DFT results

PtNi2Si3 in P-4m2
functional: DFT-PBEsol
average DOS within approximately ±0.4 eV of the Fermi level: 0.440 states/eV per atom

(10-10)-oriented AlInO₃ surface in #194, 11.3 Å thin film
functional: DFT-PBEsol
electron affinity: 4.3 eV